* CdCoSeTe (Cm): PBEsol mean distance between the cobalt site and the 4 closest atoms 2.450 angstrom
* CdCoTe2 (Cm): PBEsol mean distance between the cobalt site and the 4 closest atoms 2.508 angstrom
* CoPt3Si4Zr4 (Pm): PBE mean distance between the cobalt site and the 4 closest atoms 2.407 angstrom
* CdCoO4Zn2 (Pm): PBE mean distance between the cobalt site and the 4 closest atoms 1.974 angstrom